formula; space group; system; functional; remark; mean distance to the nearest neighbour [Å]; shortest distance from H to its first shell of neighbours [Å]; longest distance from H to its first shell of neighbours [Å]
SrGaGeH; P3m1; (10-10)-plane biaxial strain: +2%; PBE; doubtful; 2.165; 1.815; 1.815